DFT results

Rb₄Hf₄Ge₃O₁₆(101̄1) surface (No. 160) / r2SCAN / surface energy σ 0.57 J/m2
PdSnSe(010) surface (No. 29) / r²SCAN+rVV10 / surface energy σ 0.73 J/m2
Sr6La2Al4O15 (Cmc21), (010) surface / r2SCAN / surface energy σ 0.97 J/m2
Ba₂PbTiO₆(110) surface (No. 99) / r2SCAN / surface energy σ 1.20 J/m2